First-principles data

MACE-MPA-0+D3(BJ) (machine-learned potential) run on YLuTa2O8 (P2) finished: ΔEf = -3.5 eV/atom
r2SCAN run on LaLuAl2O6 (I-42m) (remark: doubtful: it includes the strain energy of another functional's geometry) finished: ΔEf = -3.6 eV/atom